substitutional Mg at the Ir site of the Σ5 (310)[001] symmetric tilt grain boundary in CsCl-type IrAl, one solute atom per 0.85 nm² / RPBE (remark: not checked against measurements) / energy change on moving the solute from a substitutional site in bulk IrAl to the most stable segregation site: -1.06 eV